Computed values

1. single cadmium adatom on suspended monolayer GaSe without defects: HSE06+rVV10 on r2SCAN+rVV10 geometries (remark: not checked against measurements) ΔE‡ for passage through the sheet, relative to the landing site 2.22 eV
2. vapor-phase ligand metathesis of SiCl2(CH2CH3)2 with Zn(C2H5)2 giving SiCl(CH2CH3)3 and Zn(C2H5)Cl: r2SCAN-D4//ωB97X-D3(BJ) (remark: not checked against measurements) enthalpy of reaction at 298 K -66.0 kJ/mol
3. amorphous In-Zn mixed oxide with a molar In-to-Zn ratio of 1:2, O atom (bonded to 1 In and 3 Zn; 3.00 Å from the defect) at an O vacancy holding one H (charge +1; as H on metal; the missing O was bonded to 4 Zn; nearest metals Zn at 1.9 Å, Zn at 1.9 Å, Zn at 2.0 Å, Zn at 2.5 Å and Zn at 3.5 Å): r²SCAN (remark: such values missed their lab check; a learned potential made the glass; the sign means little, as η is near 1) ¹⁷O quadrupole coupling C_Q (eQV_zz/h) -1.21 MHz, asymmetry parameter η of the electric field gradient tensor 0.97
4. amorphous Ga-Zn mixed oxide with a molar Ga-to-Zn ratio of 1:1, O atom (neighbours Ga at 1.82 Å (which has 4 O), Ga at 1.85 Å (3 O), Zn at 1.90 Å (4 O); 3.31 Å from the defect) at an O vacancy holding one H (charge 0; as H on metal; the missing O was bonded to 3 Ga; nearest metals Ga at 1.9 Å, Ga at 2.0 Å, Ga at 2.4 Å, Zn at 2.9 Å and Zn at 3.4 Å): r²SCAN (remark: not checked against measurements; a learned potential made the glass; it may ionize in a larger cell; this form is never the stable one in HSE06) ¹⁷O Fermi contact term -102 MHz, ¹⁷O HFC tensor principal value of least magnitude -96.0 MHz, intermediate-magnitude principal value of the ¹⁷O hyperfine tensor -96.0 MHz, largest-magnitude principal component of the oxygen-17 hyperfine interaction -115 MHz